Q: What does transition-state theory on RPBE//r2SCAN+rVV10 give for the reaction SiHCl* → SiH* + Cl* (decomposition of an adsorbed fragment; the group's Cl moves to a surface Si atom that is two bonds from its site) bridging the two atoms of one dimer (Si and Si) on otherwise uncovered silicon (001) surface with 2×1 periodicity (surface supercell of 2.36 nm²) (remark: r2SCAN+rVV10 missed its lab check on barriers)?
A: The log10 of the rate coefficient for crossing the barrier, in s⁻¹, at 400 °C is 6.5, the log10 of the rate coefficient for crossing the barrier, in s⁻¹, at 600 °C is 7.8, the log10 of the rate coefficient for crossing the barrier, in s⁻¹, at 800 °C is 8.7 and the log10 of the rate coefficient for crossing the barrier, in s⁻¹, at 1000 °C is 9.3.

Q: What does transition-state theory on r2SCAN+rVV10 give for the reaction SiH2* → Si* + H2(g) (elimination from an adsorbed fragment; the group's H leaves with one of its own H atoms) bridging neighbouring atoms of two dimers in one row (Ge and Ge) on otherwise unpassivated Si(001)-(2×1) with Ge in the topmost layer (surface supercell of 2.36 nm²) (remark: not checked against measurements; the reference surface relaxed to a lower form)?
A: The log10 of the rate coefficient for crossing the barrier, in s⁻¹, at 400 °C is -0.4, the log10 of the rate coefficient for crossing the barrier, in s⁻¹, at 600 °C is 2.9, the log10 of the rate coefficient for crossing the barrier, in s⁻¹, at 800 °C is 4.9 and the log10 of the rate coefficient for crossing the barrier, in s⁻¹, at 1000 °C is 6.3.

Task: estimate the transition-state theory on ωB97M-V//r2SCAN+rVV10 result for the reaction O-H* + SiPh(OMe)3 → O-SiPh(OMe)2* + MeOH (first ligand exchange) on alpha-cristobalite SiO2 (101) surface, single silanol coverage 4.9 /nm² (surface supercell of 1.63 nm²) (remark: r2SCAN+rVV10 missed its lab check on barriers; a higher saddle may lie on the way).
Answer: log10 of the surface reaction rate constant in s⁻¹, starting from the adsorbed state, at 100 °C -4.2, log10 of the surface reaction rate constant in s⁻¹, starting from the adsorbed state, at 200 °C -0.9, log10 of the surface reaction rate constant in s⁻¹, starting from the adsorbed state, at 300 °C 1.3 and log10 of the surface reaction rate constant in s⁻¹, starting from the adsorbed state, at 400 °C 2.8